With HSE, we obtain for the O_P–Zn_Ga complex in zinc-blende gallium monophosphide (charge -1, spin 1/2, about Cs symmetry, nucleus: Ga with 4 P at 2.36 to 2.37 Å, 3.94 Å from the atom with the most spin) (remark: this charge is never the stable one) a Voronoi spin population of the atom of 0.023 electrons, a Ns↑ − Ns↓ in the atom's PAW sphere of 0.007 electrons, a site-projected net spin of p character (PAW sphere) of 0.009 electrons and a d-projected spin magnetization within the atom's PAW sphere of 0.004 electrons.

Calculations on an O atom (bonded to 3 In and 1 Zn; 3.12 Å from the defect) at interstitial H (charge +1; as a hydroxyl; nearest metals Zn at 2.2 Å, In at 2.6 Å, In at 2.7 Å, In at 2.7 Å and In at 2.9 Å) in In-Zn-O in the amorphous phase (In:Zn at. ratio 1:1) with LAK on r2SCAN geometries (remark: such values missed their lab check; a learned potential made the glass) yield an electric quadrupole coupling constant C_Q of the O-17 nucleus of -1.63 MHz.

Calculations on thermal ALD of RuAl on Al/Ru-terminated RuAl(110) from Ru(Me-amd)2(CO)2, then Al(C2H5)3 (doses: 10 Pa for 2 s then 100 Pa for 10 s, with 5 s purges, Me-amd: N,N'-dimethylacetamidinate) with a mean-field microkinetic model on rev-vdW-DF2 (worse than guessing on published processes) (remark: this model missed its lab check; the precursor already loosens a ligand as it lands; the model has no sink for the precursor's carbon, so any that stays limits growth; the cycles deposit an excess of the co-reactant's metal, with solid C favoured; the co-reactant alone keeps depositing its own metal) yield a net areal density of Al atoms added per cycle at 300 °C of 2.9 atoms/nm², a net areal density of Ru atoms added per cycle at 300 °C of 0.00 atoms/nm², a net areal density of Al atoms added per cycle at 400 °C of 95 atoms/nm² and a net areal density of Ru atoms added per cycle at 400 °C of 0.00 atoms/nm².

Calculations on a vacuum-separated HfO2 (100) slab containing 6 cation planes and constructed from the non-centrosymmetric orthorhombic structure (space group Pca2_1) (polar axis c, 1×2 cell, bare, 1 Y for Hf and 1 interstitial H per 51 Å² cell, dopants in the second cation layer) with PBEsol on r2SCAN+rVV10 geometries (remark: the same calculation in r2SCAN+rVV10 missed its lab check; includes a move of the H to the surface; the doped film is only metastable with the dopants in the middle) yield an energy of segregation from the film centre (negative if exothermic) of -0.969 eV per Y.

With HSE, we obtain for Y on Zr's site next to interstitial H in monoclinic ZrO2 (P21/c) (charge -1, spin 1/2, about C1 symmetry, nucleus: Zr with 7 O at 2.03 to 2.29 Å, 3.32 Å from the atom with the most spin) (remark: hardly checked against measurements for such a metal; this charge is never the stable one; the orbital term is left out, and may be large; the isotropic part lacks core polarization) a ⁹¹Zr dipolar hyperfine term T (A∥ = a_iso + 2T) of -1.39 MHz.

Calculations on an In atom (bonded to 6 O; 3.99 Å from the defect) at an O vacancy holding one H (charge -1; as H on metal; the missing O was bonded to 2 In and 2 Zn; nearest metals Zn at 1.8 Å, In at 1.9 Å, In at 1.9 Å, Zn at 2.5 Å and Zn at 3.1 Å) in amorphous oxide with a metal composition of In:Ga:Zn = 5:1:6 with LAK on r2SCAN geometries (remark: such values missed their lab check, which had only other elements; a learned potential made the glass; the structure isn't a minimum in HSE06; metals trap two of the electrons, and in HSE06 such forms are almost never as stable as charge +1) yield a ¹¹⁵In quadrupole coupling C_Q (eQV_zz/h) of -145 MHz.

With DD-PBE0 on HSE06 geometries, we obtain for the Ta_Hf–Zr_Hf complex in monoclinic hafnium(IV) oxide (charge 0, spin 1/2, about C1 symmetry, nucleus: Zr with 7 O at 2.04 to 2.28 Å, part of the defect, 3.4 Å from the atom with the most spin) a Voronoi spin population of the atom of 0.019 electrons.

With HSE06 on r2SCAN geometries, we obtain for an O atom (bonded to 4 In; to 3 In without the defect; 3.44 Å from the defect) at an O vacancy holding one H (charge -1; as H on metal; the missing O was bonded to 3 In and 1 Zn; nearest metals In at 2.1 Å, In at 2.1 Å, Zn at 2.2 Å, In at 2.6 Å and Zn at 3.7 Å) in amorphous oxide with a metal composition of In:Ga:Zn = 10:1:1 (remark: such values missed their lab check; a learned potential made the glass; it may ionize in a larger cell; metals trap two of the electrons, and in HSE06 such forms are almost never as stable as charge +1) an electric quadrupole coupling constant C_Q of the O-17 nucleus of 4.58 MHz.